compound & space group & method & volume [A^3/atom] \\
\hline
HgAuAgP$_{2}$ & Cmcm & r2SCAN+rVV10 & 21.0 \\
Be$_{3}$B$_{2}$O$_{6}$ & Cm & r²SCAN & 7.0 \\
ScY$_{2}$P$_{3}$ & P-3m1 & GGA-PBE & 21.4 \\
LuY3S4I4 & Cmm2 & r2SCAN+rVV10 & 33.5 \\